{"formula": "bilayer of α-In2Se3 (fourfold side up) on α-In2Se3 (fourfold side down) midway between AbBcA BaCcB and AbBcA CbAaC stacking", "case": "under a vertical pressure of 1 GPa, sites lettered from the bottom, anions in capitals", "xc": "HSE06-D3(BJ) on r2SCAN+rVV10 geometries", "remark": "not checked against measurements; a layer's own planes slip at some shifts, so it may keep its form only by symmetry; sensitive to the layer spacing, which this method didn't relax", "energy (enthalpy) relative to AbBcA BaCcB stacking [meV per unit cell]": 46.09}